Computed values

ordered WS₀.₅Se₁.₅ (P2/m) | r2SCAN | computed lowest direct bandgap: 1.304 eV